Relaxed structures from a DFT study of a neutral As atom on P's site in clean GaP(001)-2×4 with mixed dimers

They can include metastable forms and reference structures, such as a clean host or a free molecule. Learned potentials proposed many of the starting structures, and made any amorphous part.

A slab (AsGa82H24P81), relaxed in r2SCAN+rVV10 with the first 56 atoms held:
188
Lattice="15.3776 0 0 0 15.3776 0 0 0 27.5" pbc="T T F"
H 0.835 0 6
H 3.01 0 6
H 6.854 0 6
H 8.524 0 6
H 10.698 0 6
H 14.543 0 6
H 3.01 3.844 6
H 4.679 3.844 6
H 6.854 3.844 6
H 10.698 3.844 6
H 12.368 3.844 6
H 14.543 3.844 6
H 0.835 7.689 6
H 3.01 7.689 6
H 6.854 7.689 6
H 8.524 7.689 6
H 10.698 7.689 6
H 14.543 7.689 6
H 3.01 11.533 6
H 4.679 11.533 6
H 6.854 11.533 6
H 10.698 11.533 6
H 12.368 11.533 6
H 14.543 11.533 6
P 1.922 0 6.929
P 5.767 0 6.929
P 9.611 0 6.929
P 13.455 0 6.929
P 1.922 3.844 6.929
P 5.767 3.844 6.929
P 9.611 3.844 6.929
P 13.455 3.844 6.929
P 1.922 7.689 6.929
P 5.767 7.689 6.929
P 9.611 7.689 6.929
P 13.455 7.689 6.929
P 1.922 11.533 6.929
P 5.767 11.533 6.929
P 9.611 11.533 6.929
P 13.455 11.533 6.929
Ga 1.922 1.922 8.288
Ga 5.767 1.922 8.288
Ga 9.611 1.922 8.288
Ga 13.455 1.922 8.288
Ga 1.922 5.767 8.288
Ga 5.767 5.767 8.288
Ga 9.611 5.767 8.288
Ga 13.455 5.767 8.288
Ga 1.922 9.611 8.288
Ga 5.767 9.611 8.288
Ga 9.611 9.611 8.288
Ga 13.455 9.611 8.288
Ga 1.922 13.455 8.288
Ga 5.767 13.455 8.288
Ga 9.611 13.455 8.288
Ga 13.455 13.455 8.288
P 0.018 1.945 9.644
P 7.706 1.95 9.64
P 0.018 5.742 9.642
P 7.706 5.74 9.639
P 0.018 9.633 9.645
P 7.706 9.638 9.64
P 0.018 13.43 9.643
P 7.706 13.428 9.639
P 3.851 1.891 9.65
P 11.562 1.892 9.651
P 3.852 5.799 9.651
P 11.561 5.799 9.652
P 3.851 9.579 9.65
P 11.562 9.58 9.651
P 3.852 13.487 9.651
P 11.561 13.487 9.652
Ga 3.897 0.001 11.049
Ga 7.727 -0.001 10.975
Ga 11.643 0.001 11.048
Ga 0.081 3.846 11.016
Ga 3.855 3.845 10.983
Ga 7.77 3.846 11.017
Ga 11.601 3.845 10.984
Ga 0.039 7.686 10.99
Ga 3.897 7.69 11.05
Ga 7.728 7.688 10.976
Ga 11.642 7.69 11.049
Ga 0.081 11.532 11.016
Ga 3.855 11.532 10.983
Ga 7.77 11.534 11.018
Ga 11.601 11.533 10.984
Ga 0.039 15.375 10.988
P 9.67 0.003 12.33
P 5.801 3.845 12.312
P 9.696 3.845 12.348
P 9.67 7.693 12.331
P 5.801 11.531 12.312
P 9.696 11.531 12.348
P 5.827 0.003 12.365
P 1.956 3.847 12.398
P 13.541 3.847 12.365
P 1.941 7.684 12.394
P 5.827 7.692 12.367
P 13.556 7.685 12.428
P 1.956 11.533 12.398
P 13.541 11.534 12.365
P 1.94 15.373 12.391
P 13.557 15.374 12.425
Ga 5.822 1.942 13.691
Ga 9.671 1.924 13.691
Ga 5.809 5.75 13.685
Ga 9.684 5.769 13.685
Ga 5.822 9.631 13.695
Ga 9.67 9.613 13.695
Ga 5.809 13.437 13.683
Ga 9.684 13.456 13.683
Ga 1.925 1.928 13.758
Ga 13.568 1.946 13.758
Ga 13.564 5.741 13.775
Ga 1.93 5.758 13.775
Ga 1.928 9.615 13.761
Ga 13.565 9.633 13.761
Ga 1.928 13.447 13.771
Ga 13.566 13.43 13.771
P 3.883 1.941 15.034
P 11.61 1.941 15.035
P 7.747 1.956 15.03
P 7.747 5.752 14.997
P 3.885 9.629 15.04
P 7.747 9.644 15.035
P 11.608 9.628 15.041
P 7.747 13.433 14.994
P 3.887 5.741 15.056
P 11.607 5.742 15.056
P 3.884 13.431 15.05
P 11.61 13.432 15.05
P 0.058 1.937 15.233
P 0.058 9.625 15.234
P 0.058 13.445 15.25
P 0.058 5.754 15.252
Ga 3.881 0.007 16.341
Ga 11.622 0.007 16.342
Ga 7.745 7.682 16.318
Ga 7.745 15.366 16.305
Ga 3.938 3.827 16.439
Ga 11.548 3.827 16.437
Ga 7.75 3.875 16.404
Ga 3.89 7.694 16.35
Ga 11.614 7.694 16.351
Ga 3.94 11.521 16.437
Ga 11.546 11.521 16.436
Ga 7.75 11.562 16.412
Ga 0.056 0.011 16.632
Ga 0.056 7.699 16.631
Ga 0.061 3.836 16.676
Ga 0.061 11.527 16.672
P 5.827 7.651 17.638
P 9.669 7.651 17.632
P 5.823 15.334 17.618
P 9.674 15.334 17.612
P 5.878 3.871 17.797
P 9.615 3.871 17.802
P 5.874 11.563 17.8
P 9.619 11.563 17.805
P 2.082 0.039 17.962
P 13.415 0.038 17.969
P 2.097 3.814 18.018
P 13.396 3.813 18.011
P 2.08 7.722 17.964
P 13.416 7.721 17.971
P 2.094 11.509 18.014
P 13.399 11.509 18.008
Ga 3.133 5.788 18.842
Ga 12.361 5.786 18.843
Ga 3.132 13.484 18.84
Ga 12.362 13.481 18.84
Ga 5.947 1.843 19.027
Ga 9.548 1.84 19.026
Ga 3.278 1.902 18.975
Ga 12.217 1.903 18.975
Ga 3.259 9.594 18.962
Ga 12.236 9.595 18.961
Ga 5.901 9.543 19.053
Ga 9.593 9.54 19.052
Ga 5.636 5.814 19.21
Ga 9.857 5.817 19.21
Ga 5.635 13.511 19.207
Ga 9.859 13.514 19.206
Ga 7.746 14.476 20.137
Ga 7.746 6.747 20.174
P 7.748 1.435 20.532
As 7.747 9.171 20.678

A slab (AsGa82H24P81), relaxed in r2SCAN+rVV10 with the first 56 atoms held:
188
Lattice="15.3776 0 0 0 15.3776 0 0 0 27.5" pbc="T T F"
H 0.835 0 6
H 3.01 0 6
H 6.854 0 6
H 8.524 0 6
H 10.698 0 6
H 14.543 0 6
H 3.01 3.844 6
H 4.679 3.844 6
H 6.854 3.844 6
H 10.698 3.844 6
H 12.368 3.844 6
H 14.543 3.844 6
H 0.835 7.689 6
H 3.01 7.689 6
H 6.854 7.689 6
H 8.524 7.689 6
H 10.698 7.689 6
H 14.543 7.689 6
H 3.01 11.533 6
H 4.679 11.533 6
H 6.854 11.533 6
H 10.698 11.533 6
H 12.368 11.533 6
H 14.543 11.533 6
P 1.922 0 6.929
P 5.767 0 6.929
P 9.611 0 6.929
P 13.455 0 6.929
P 1.922 3.844 6.929
P 5.767 3.844 6.929
P 9.611 3.844 6.929
P 13.455 3.844 6.929
P 1.922 7.689 6.929
P 5.767 7.689 6.929
P 9.611 7.689 6.929
P 13.455 7.689 6.929
P 1.922 11.533 6.929
P 5.767 11.533 6.929
P 9.611 11.533 6.929
P 13.455 11.533 6.929
Ga 1.922 1.922 8.288
Ga 5.767 1.922 8.288
Ga 9.611 1.922 8.288
Ga 13.455 1.922 8.288
Ga 1.922 5.767 8.288
Ga 5.767 5.767 8.288
Ga 9.611 5.767 8.288
Ga 13.455 5.767 8.288
Ga 1.922 9.611 8.288
Ga 5.767 9.611 8.288
Ga 9.611 9.611 8.288
Ga 13.455 9.611 8.288
Ga 1.922 13.455 8.288
Ga 5.767 13.455 8.288
Ga 9.611 13.455 8.288
Ga 13.455 13.455 8.288
P 0.017 1.942 9.644
P 7.706 1.949 9.64
P 0.017 5.742 9.642
P 7.706 5.74 9.64
P 0.018 9.633 9.645
P 7.706 9.638 9.64
P 0.017 13.432 9.642
P 7.706 13.429 9.64
P 3.851 1.89 9.65
P 11.563 1.89 9.651
P 3.852 5.799 9.652
P 11.562 5.799 9.652
P 3.851 9.579 9.65
P 11.563 9.58 9.651
P 3.852 13.488 9.652
P 11.562 13.489 9.652
Ga 7.727 0 10.977
Ga 0.079 3.843 11.012
Ga 3.854 3.844 10.983
Ga 7.769 3.845 11.018
Ga 11.604 3.843 10.981
Ga 0.039 7.686 10.99
Ga 7.728 7.688 10.976
Ga 11.644 7.691 11.049
Ga 0.081 11.535 11.013
Ga 3.854 11.533 10.983
Ga 7.769 11.534 11.018
Ga 11.604 11.535 10.982
Ga 0.039 15.374 10.992
Ga 3.896 0.001 11.051
Ga 11.642 0.002 11.05
Ga 3.895 7.69 11.05
P 9.669 0.005 12.333
P 5.8 3.844 12.313
P 9.699 3.84 12.343
P 9.671 7.693 12.331
P 5.8 11.531 12.313
P 9.699 11.536 12.343
P 5.826 0.003 12.369
P 1.953 3.842 12.393
P 13.541 3.847 12.364
P 1.939 7.684 12.395
P 5.826 7.692 12.367
P 13.557 7.686 12.429
P 1.954 11.537 12.396
P 13.543 11.536 12.364
P 1.941 15.373 12.396
P 13.555 15.374 12.428
Ga 5.82 1.944 13.695
Ga 9.669 1.926 13.696
Ga 5.806 5.751 13.685
Ga 9.692 5.763 13.677
Ga 5.821 9.629 13.695
Ga 9.678 9.619 13.687
Ga 5.807 13.437 13.685
Ga 9.685 13.456 13.685
Ga 1.925 1.928 13.762
Ga 13.566 1.946 13.76
Ga 13.567 5.741 13.775
Ga 1.923 5.75 13.769
Ga 1.923 9.621 13.758
Ga 13.571 9.636 13.761
Ga 1.929 13.445 13.776
Ga 13.565 13.429 13.775
P 3.883 1.944 15.041
P 11.608 1.942 15.038
P 7.744 1.96 15.036
P 3.876 5.733 15.049
P 7.753 5.74 14.984
P 3.879 9.633 15.037
P 11.614 9.633 15.036
P 7.754 9.654 15.025
P 7.746 13.434 14.995
P 11.61 5.743 15.055
P 3.886 13.426 15.058
P 11.608 13.43 15.056
P 0.056 1.937 15.236
P 0.06 9.625 15.24
P 0.059 5.755 15.256
P 0.057 13.444 15.254
Ga 3.879 0.006 16.343
Ga 11.62 0.007 16.345
Ga 3.829 7.69 16.326
Ga 7.801 7.68 16.276
Ga 11.64 7.699 16.344
Ga 7.744 15.367 16.307
Ga 3.936 3.83 16.449
Ga 11.547 3.83 16.441
Ga 7.745 3.88 16.415
Ga 3.937 11.515 16.45
Ga 11.547 11.517 16.442
Ga 7.751 11.565 16.414
Ga 0.054 0.011 16.634
Ga 0.057 7.699 16.644
Ga 0.059 3.837 16.678
Ga 0.063 11.527 16.679
As 5.83 7.628 17.648
P 9.697 7.65 17.614
P 5.821 15.333 17.618
P 9.672 15.335 17.616
P 5.875 3.869 17.817
P 9.613 3.875 17.808
P 5.879 11.578 17.812
P 9.615 11.562 17.812
P 2.08 0.039 17.964
P 13.413 0.039 17.972
P 2.093 3.812 18.022
P 13.393 3.816 18.015
P 2.079 7.728 17.981
P 13.419 7.726 17.979
P 2.095 11.504 18.023
P 13.396 11.505 18.014
Ga 12.357 5.791 18.845
Ga 3.127 13.483 18.841
Ga 12.362 13.48 18.842
Ga 3.124 5.785 18.862
Ga 5.946 1.836 19.028
Ga 9.548 1.842 19.03
Ga 3.276 1.901 18.981
Ga 12.216 1.905 18.977
Ga 9.556 9.529 19.037
Ga 3.28 9.6 19.006
Ga 12.221 9.594 18.98
Ga 5.957 9.583 19.085
Ga 9.85 5.83 19.204
Ga 5.63 13.524 19.213
Ga 9.859 13.516 19.213
Ga 5.615 5.757 19.307
Ga 7.746 14.479 20.142
Ga 7.734 6.783 20.158
P 7.747 1.436 20.536
P 7.768 9.125 20.562

A slab (AsGa82H24P81), relaxed in r2SCAN+rVV10 with the first 56 atoms held:
188
Lattice="15.3776 0 0 0 15.3776 0 0 0 27.5" pbc="T T F"
H 0.835 0 6
H 3.01 0 6
H 6.854 0 6
H 8.524 0 6
H 10.698 0 6
H 14.543 0 6
H 3.01 3.844 6
H 4.679 3.844 6
H 6.854 3.844 6
H 10.698 3.844 6
H 12.368 3.844 6
H 14.543 3.844 6
H 0.835 7.689 6
H 3.01 7.689 6
H 6.854 7.689 6
H 8.524 7.689 6
H 10.698 7.689 6
H 14.543 7.689 6
H 3.01 11.533 6
H 4.679 11.533 6
H 6.854 11.533 6
H 10.698 11.533 6
H 12.368 11.533 6
H 14.543 11.533 6
P 1.922 0 6.929
P 5.767 0 6.929
P 9.611 0 6.929
P 13.455 0 6.929
P 1.922 3.844 6.929
P 5.767 3.844 6.929
P 9.611 3.844 6.929
P 13.455 3.844 6.929
P 1.922 7.689 6.929
P 5.767 7.689 6.929
P 9.611 7.689 6.929
P 13.455 7.689 6.929
P 1.922 11.533 6.929
P 5.767 11.533 6.929
P 9.611 11.533 6.929
P 13.455 11.533 6.929
Ga 1.922 1.922 8.288
Ga 5.767 1.922 8.288
Ga 9.611 1.922 8.288
Ga 13.455 1.922 8.288
Ga 1.922 5.767 8.288
Ga 5.767 5.767 8.288
Ga 9.611 5.767 8.288
Ga 13.455 5.767 8.288
Ga 1.922 9.611 8.288
Ga 5.767 9.611 8.288
Ga 9.611 9.611 8.288
Ga 13.455 9.611 8.288
Ga 1.922 13.455 8.288
Ga 5.767 13.455 8.288
Ga 9.611 13.455 8.288
Ga 13.455 13.455 8.288
P 0.018 1.945 9.645
P 7.706 1.949 9.64
P 0.017 5.742 9.642
P 7.706 5.74 9.639
P 0.017 9.634 9.644
P 7.706 9.638 9.64
P 0.017 13.43 9.642
P 7.706 13.429 9.64
P 3.851 1.891 9.65
P 11.563 1.891 9.651
P 3.852 5.798 9.651
P 11.561 5.798 9.652
P 3.851 9.579 9.65
P 11.563 9.581 9.65
P 3.852 13.488 9.652
P 11.562 13.487 9.652
Ga 3.896 0.002 11.05
Ga 7.727 0 10.976
Ga 11.645 0.001 11.047
Ga 0.081 3.844 11.016
Ga 3.853 3.844 10.984
Ga 7.77 3.845 11.018
Ga 11.602 3.844 10.984
Ga 0.038 7.686 10.988
Ga 3.896 7.689 11.05
Ga 7.727 7.688 10.976
Ga 11.645 7.691 11.047
Ga 0.081 11.533 11.015
Ga 3.854 11.533 10.983
Ga 7.769 11.534 11.018
Ga 11.601 11.533 10.984
Ga 0.038 15.374 10.988
P 9.673 0.002 12.327
P 5.8 3.843 12.312
P 9.697 3.843 12.348
P 9.673 7.695 12.327
P 5.8 11.532 12.312
P 9.695 11.532 12.348
P 5.826 0.005 12.368
P 1.955 3.846 12.4
P 13.542 3.846 12.366
P 1.938 7.686 12.391
P 5.826 7.69 12.368
P 13.557 7.683 12.428
P 1.956 11.535 12.399
P 13.541 11.535 12.363
P 1.938 15.372 12.392
P 13.557 15.375 12.428
Ga 5.82 1.945 13.696
Ga 9.675 1.92 13.689
Ga 5.805 5.747 13.686
Ga 9.69 5.772 13.679
Ga 5.821 9.63 13.693
Ga 9.67 9.612 13.694
Ga 5.807 13.439 13.683
Ga 9.686 13.457 13.683
Ga 1.922 1.925 13.759
Ga 13.569 1.946 13.764
Ga 13.566 5.739 13.777
Ga 1.925 5.762 13.773
Ga 1.926 9.616 13.76
Ga 13.567 9.634 13.757
Ga 1.929 13.447 13.774
Ga 13.566 13.43 13.772
P 3.878 1.939 15.037
P 7.752 1.949 15.028
P 11.61 1.941 15.04
P 7.752 5.753 14.986
P 3.884 9.629 15.039
P 7.745 9.641 15.034
P 11.61 9.627 15.035
P 7.747 13.438 14.991
P 3.879 5.745 15.054
P 11.608 5.738 15.057
P 3.886 13.432 15.056
P 11.61 13.431 15.052
P 0.058 1.94 15.241
P 0.057 9.627 15.233
P 0.058 5.753 15.257
P 0.058 13.443 15.251
Ga 3.88 0.008 16.35
Ga 11.622 0.006 16.346
Ga 7.741 7.675 16.315
Ga 11.621 7.694 16.345
Ga 7.746 15.366 16.314
Ga 3.896 3.83 16.433
Ga 11.556 3.827 16.448
Ga 7.796 3.875 16.383
Ga 3.88 7.696 16.35
Ga 3.938 11.518 16.439
Ga 11.551 11.517 16.433
Ga 7.751 11.565 16.402
Ga 0.057 0.009 16.634
Ga 0.053 7.703 16.632
Ga 0.059 3.839 16.69
Ga 0.064 11.526 16.674
P 9.673 7.648 17.616
P 5.82 7.655 17.635
P 5.822 15.319 17.628
P 9.675 15.33 17.62
As 5.887 3.891 17.849
P 9.627 3.868 17.817
P 5.88 11.566 17.795
P 9.619 11.563 17.795
P 2.081 0.037 17.967
P 13.416 0.037 17.972
P 2.089 3.815 18.037
P 13.396 3.816 18.023
P 2.076 7.736 17.964
P 13.412 7.725 17.973
P 2.098 11.505 18.018
P 13.399 11.502 18.008
Ga 12.356 5.792 18.849
Ga 3.132 13.48 18.841
Ga 12.368 13.476 18.837
Ga 3.111 5.805 18.859
Ga 9.55 1.83 19.042
Ga 3.276 1.893 19.005
Ga 12.219 1.9 18.982
Ga 5.955 9.548 19.027
Ga 9.56 9.538 19.026
Ga 3.28 9.596 18.982
Ga 12.221 9.595 18.971
Ga 5.951 1.785 19.085
Ga 9.847 5.832 19.211
Ga 5.637 13.499 19.214
Ga 9.868 13.502 19.206
Ga 5.599 5.9 19.296
Ga 7.758 14.444 20.149
Ga 7.749 6.824 20.167
P 7.76 9.16 20.536
P 7.767 1.395 20.569

A slab (AsGa82H24P81), relaxed in r2SCAN+rVV10 with the first 56 atoms held:
188
Lattice="15.3776 0 0 0 15.3776 0 0 0 27.5" pbc="T T F"
H 0.835 0 6
H 3.01 0 6
H 6.854 0 6
H 8.524 0 6
H 10.698 0 6
H 14.543 0 6
H 3.01 3.844 6
H 4.679 3.844 6
H 6.854 3.844 6
H 10.698 3.844 6
H 12.368 3.844 6
H 14.543 3.844 6
H 0.835 7.689 6
H 3.01 7.689 6
H 6.854 7.689 6
H 8.524 7.689 6
H 10.698 7.689 6
H 14.543 7.689 6
H 3.01 11.533 6
H 4.679 11.533 6
H 6.854 11.533 6
H 10.698 11.533 6
H 12.368 11.533 6
H 14.543 11.533 6
P 1.922 0 6.929
P 5.767 0 6.929
P 9.611 0 6.929
P 13.455 0 6.929
P 1.922 3.844 6.929
P 5.767 3.844 6.929
P 9.611 3.844 6.929
P 13.455 3.844 6.929
P 1.922 7.689 6.929
P 5.767 7.689 6.929
P 9.611 7.689 6.929
P 13.455 7.689 6.929
P 1.922 11.533 6.929
P 5.767 11.533 6.929
P 9.611 11.533 6.929
P 13.455 11.533 6.929
Ga 1.922 1.922 8.288
Ga 5.767 1.922 8.288
Ga 9.611 1.922 8.288
Ga 13.455 1.922 8.288
Ga 1.922 5.767 8.288
Ga 5.767 5.767 8.288
Ga 9.611 5.767 8.288
Ga 13.455 5.767 8.288
Ga 1.922 9.611 8.288
Ga 5.767 9.611 8.288
Ga 9.611 9.611 8.288
Ga 13.455 9.611 8.288
Ga 1.922 13.455 8.288
Ga 5.767 13.455 8.288
Ga 9.611 13.455 8.288
Ga 13.455 13.455 8.288
P 0.018 1.944 9.645
P 7.706 1.95 9.64
P 0.018 5.742 9.643
P 7.706 5.741 9.639
P 0.018 9.633 9.645
P 7.706 9.638 9.64
P 0.018 13.431 9.643
P 7.706 13.429 9.639
P 3.85 1.891 9.651
P 11.562 1.891 9.65
P 3.852 5.799 9.651
P 11.561 5.799 9.652
P 3.85 9.579 9.65
P 11.562 9.58 9.651
P 3.852 13.487 9.651
P 11.561 13.488 9.651
Ga 3.897 0.001 11.049
Ga 7.729 -0.001 10.974
Ga 11.646 0.001 11.049
Ga 0.082 3.845 11.016
Ga 3.854 3.845 10.984
Ga 7.769 3.846 11.017
Ga 11.6 3.844 10.982
Ga 0.039 7.686 10.991
Ga 7.726 7.688 10.976
Ga 11.642 7.69 11.049
Ga 0.082 11.533 11.016
Ga 3.854 11.532 10.984
Ga 7.769 11.534 11.017
Ga 11.6 11.534 10.981
Ga 0.041 15.375 10.991
Ga 3.896 7.69 11.051
P 9.673 0.004 12.329
P 5.8 3.845 12.312
P 9.695 3.844 12.346
P 9.669 7.692 12.33
P 5.8 11.53 12.312
P 9.695 11.532 12.345
P 5.829 0.003 12.364
P 1.957 3.848 12.401
P 13.54 3.843 12.36
P 1.94 7.684 12.396
P 5.825 7.692 12.368
P 13.555 7.685 12.428
P 1.957 11.533 12.4
P 13.539 11.538 12.36
P 1.942 15.373 12.395
P 13.559 15.374 12.428
Ga 5.825 1.943 13.69
Ga 9.674 1.924 13.69
Ga 5.803 5.75 13.688
Ga 9.681 5.768 13.683
Ga 5.818 9.631 13.696
Ga 9.667 9.613 13.692
Ga 5.81 13.438 13.681
Ga 9.689 13.456 13.68
Ga 1.929 1.929 13.761
Ga 13.57 1.946 13.76
Ga 13.56 5.736 13.769
Ga 1.93 5.759 13.779
Ga 1.928 9.615 13.765
Ga 13.561 9.639 13.754
Ga 1.932 13.445 13.776
Ga 13.568 13.429 13.775
P 3.889 1.943 15.036
P 11.612 1.941 15.036
P 7.751 1.956 15.028
P 7.743 5.749 14.995
P 3.883 9.626 15.047
P 7.744 9.643 15.034
P 11.605 9.631 15.034
P 7.751 13.436 14.988
P 3.884 5.745 15.066
P 11.604 5.739 15.051
P 3.891 13.428 15.054
P 11.611 13.429 15.053
P 0.061 1.938 15.236
P 0.051 5.748 15.248
P 0.05 9.632 15.229
P 0.062 13.442 15.255
Ga 3.888 0.007 16.34
Ga 11.625 0.006 16.343
Ga 7.737 7.679 16.316
Ga 11.603 7.694 16.338
Ga 7.75 15.367 16.303
Ga 3.947 3.828 16.444
Ga 11.548 3.828 16.439
Ga 7.755 3.874 16.403
Ga 3.884 7.696 16.367
Ga 3.946 11.518 16.444
Ga 11.548 11.517 16.439
Ga 7.756 11.567 16.403
Ga 0.058 0.011 16.633
Ga 15.375 7.7 16.607
Ga 0.064 3.836 16.682
Ga 0.064 11.525 16.682
P 5.823 7.647 17.643
P 9.666 7.644 17.618
P 5.829 15.334 17.617
P 9.676 15.334 17.613
P 5.89 3.871 17.801
P 9.616 3.874 17.807
P 5.89 11.566 17.801
P 9.617 11.563 17.806
P 2.087 0.04 17.961
P 13.417 0.038 17.971
P 2.107 3.795 18.022
P 13.398 3.814 18.013
P 13.388 7.728 17.963
P 2.107 11.522 18.023
P 13.397 11.504 18.014
As 2.027 7.738 18.063
Ga 12.36 5.786 18.837
Ga 3.14 13.494 18.835
Ga 12.365 13.48 18.84
Ga 3.159 5.736 18.891
Ga 5.95 1.841 19.029
Ga 9.55 1.84 19.028
Ga 3.286 1.891 18.973
Ga 12.218 1.903 18.978
Ga 5.973 9.543 19.042
Ga 9.56 9.531 19.032
Ga 12.214 9.598 18.974
Ga 3.316 9.661 19.033
Ga 5.661 5.81 19.223
Ga 9.866 5.824 19.213
Ga 5.64 13.514 19.209
Ga 9.862 13.515 19.21
Ga 7.764 6.79 20.148
Ga 7.75 14.478 20.139
P 7.751 1.435 20.535
P 7.768 9.127 20.546

A slab (AsGa82H24P81), relaxed in r2SCAN+rVV10 with the first 56 atoms held:
188
Lattice="15.3776 0 0 0 15.3776 0 0 0 27.5" pbc="T T F"
H 0.835 0 6
H 3.01 0 6
H 6.854 0 6
H 8.524 0 6
H 10.698 0 6
H 14.543 0 6
H 3.01 3.844 6
H 4.679 3.844 6
H 6.854 3.844 6
H 10.698 3.844 6
H 12.368 3.844 6
H 14.543 3.844 6
H 0.835 7.689 6
H 3.01 7.689 6
H 6.854 7.689 6
H 8.524 7.689 6
H 10.698 7.689 6
H 14.543 7.689 6
H 3.01 11.533 6
H 4.679 11.533 6
H 6.854 11.533 6
H 10.698 11.533 6
H 12.368 11.533 6
H 14.543 11.533 6
P 1.922 0 6.929
P 5.767 0 6.929
P 9.611 0 6.929
P 13.455 0 6.929
P 1.922 3.844 6.929
P 5.767 3.844 6.929
P 9.611 3.844 6.929
P 13.455 3.844 6.929
P 1.922 7.689 6.929
P 5.767 7.689 6.929
P 9.611 7.689 6.929
P 13.455 7.689 6.929
P 1.922 11.533 6.929
P 5.767 11.533 6.929
P 9.611 11.533 6.929
P 13.455 11.533 6.929
Ga 1.922 1.922 8.288
Ga 5.767 1.922 8.288
Ga 9.611 1.922 8.288
Ga 13.455 1.922 8.288
Ga 1.922 5.767 8.288
Ga 5.767 5.767 8.288
Ga 9.611 5.767 8.288
Ga 13.455 5.767 8.288
Ga 1.922 9.611 8.288
Ga 5.767 9.611 8.288
Ga 9.611 9.611 8.288
Ga 13.455 9.611 8.288
Ga 1.922 13.455 8.288
Ga 5.767 13.455 8.288
Ga 9.611 13.455 8.288
Ga 13.455 13.455 8.288
P 0.018 1.945 9.645
P 7.706 1.949 9.64
P 0.018 5.742 9.642
P 7.706 5.739 9.639
P 0.018 9.633 9.645
P 7.706 9.637 9.64
P 0.018 13.431 9.643
P 7.706 13.429 9.639
P 3.85 1.891 9.65
P 11.562 1.892 9.65
P 3.852 5.799 9.651
P 11.561 5.799 9.652
P 3.85 9.578 9.65
P 11.562 9.58 9.65
P 3.852 13.488 9.651
P 11.561 13.487 9.651
Ga 7.726 0 10.976
Ga 11.641 0.001 11.047
Ga 0.081 3.845 11.016
Ga 3.854 3.844 10.984
Ga 7.768 3.845 11.019
Ga 11.601 3.845 10.983
Ga 0.04 7.685 10.991
Ga 7.726 7.687 10.976
Ga 11.641 7.691 11.047
Ga 0.083 11.534 11.015
Ga 3.855 11.533 10.982
Ga 7.772 11.534 11.016
Ga 11.604 11.533 10.983
Ga 0.04 15.375 10.991
Ga 3.896 0.002 11.051
Ga 3.896 7.689 11.051
P 9.67 0.004 12.33
P 5.799 3.843 12.313
P 9.695 3.843 12.346
P 9.669 7.691 12.33
P 5.802 11.531 12.308
P 9.699 11.532 12.344
P 5.826 0.005 12.367
P 1.956 3.847 12.4
P 13.54 3.847 12.363
P 1.941 7.682 12.397
P 5.826 7.689 12.368
P 13.554 7.687 12.424
P 1.958 11.536 12.399
P 13.544 11.536 12.364
P 1.941 15.375 12.397
P 13.554 15.372 12.424
Ga 5.818 1.943 13.697
Ga 9.667 1.925 13.693
Ga 5.804 5.746 13.689
Ga 9.681 5.766 13.683
Ga 5.825 9.631 13.689
Ga 9.674 9.613 13.69
Ga 5.811 13.436 13.68
Ga 9.689 13.456 13.68
Ga 1.927 1.931 13.765
Ga 13.561 1.943 13.754
Ga 13.56 5.744 13.77
Ga 1.93 5.754 13.781
Ga 1.929 9.617 13.76
Ga 13.57 9.635 13.759
Ga 1.932 13.447 13.776
Ga 13.569 13.43 13.774
P 3.882 1.947 15.048
P 11.606 1.941 15.036
P 7.744 1.959 15.035
P 7.744 5.744 14.995
P 3.888 9.63 15.035
P 7.75 9.646 15.028
P 11.613 9.63 15.036
P 7.751 13.435 14.987
P 3.884 5.735 15.067
P 11.604 5.741 15.053
P 3.891 13.429 15.053
P 11.612 13.43 15.053
P 0.05 1.933 15.229
P 0.05 5.761 15.249
P 0.061 9.626 15.235
P 0.062 13.446 15.255
Ga 3.889 0.005 16.344
Ga 11.624 0.006 16.342
Ga 3.889 7.697 16.345
Ga 7.75 7.68 16.302
Ga 11.623 7.695 16.342
Ga 7.751 15.365 16.301
Ga 11.528 3.828 16.439
Ga 7.743 3.877 16.417
Ga 3.945 11.516 16.439
Ga 11.551 11.517 16.438
Ga 7.755 11.566 16.402
Ga 3.942 3.827 16.469
Ga 0.058 0.013 16.639
Ga 0.058 7.702 16.639
Ga 0.002 3.837 16.655
Ga 0.065 11.526 16.676
P 5.833 7.65 17.62
P 9.675 7.647 17.614
P 5.834 15.333 17.619
P 9.676 15.334 17.613
P 5.882 3.873 17.825
P 9.606 3.874 17.815
P 5.887 11.563 17.798
P 9.618 11.563 17.802
P 2.093 0.022 17.967
P 13.415 0.04 17.972
P 13.368 3.812 18.007
P 13.415 7.729 17.972
P 2.093 7.751 17.965
P 2.103 11.501 18.016
P 13.399 11.502 18.011
As 2.042 3.805 18.12
Ga 12.356 5.795 18.839
Ga 3.141 13.469 18.836
Ga 12.365 13.478 18.839
Ga 3.16 5.853 18.886
Ga 3.311 1.832 19.037
Ga 5.965 1.832 19.044
Ga 9.558 1.836 19.036
Ga 12.214 1.899 18.986
Ga 5.951 9.535 19.031
Ga 9.559 9.532 19.029
Ga 3.286 9.604 18.984
Ga 12.223 9.594 18.983
Ga 5.659 5.835 19.22
Ga 9.861 5.829 19.213
Ga 5.641 13.509 19.207
Ga 9.865 13.512 19.206
Ga 7.762 6.807 20.143
Ga 7.754 14.472 20.138
P 7.763 1.426 20.545
P 7.757 9.139 20.536
